{"compound": "amorphous In-Ga oxide (In:Ga = 3:1)", "system": "O atom (bonded to 3 In and 1 Ga at 1.88 to 2.25 Å), defect-free, quenched sample 3", "method": "r²SCAN", "remark": "such values missed their lab check; a learned potential made the glass", "¹⁷O NMR quadrupolar coupling parameter C_Q [MHz]": 1.35, "quadrupolar asymmetry": 0.48}
{"compound": "non-resonant production of the Ni⁺/Cl⁻ ion pair by electron impact on gaseous NiCl", "method": "PBE0-D3(BJ)//ωB97X-D3(BJ)", "remark": "not checked against measurements; the double hybrid and the other functionals disagree", "0 K thermochemical threshold energy [eV]": 8.06}